Q: What does r2SCAN give for the 12 non-hydroxyl O atoms (those within 4 Å of the defect) at interstitial H (charge +1; as a hydroxyl; nearest metals Zn at 2.5 Å, Zn at 2.6 Å, Zn at 2.6 Å, In at 2.7 Å and In at 3.2 Å) in low-density a-InGaZnO4 model with ρ = 5.24 g·cm⁻³ (remark: not checked against measurements; a learned potential made the glass; includes a lasting rearrangement of the glass; without the cell's charged background, about 0.2 eV higher per unit of positive charge)?
A: The average initial-state O 1s BE shift vs. the same atoms in the defect-free cell is 0.06 eV.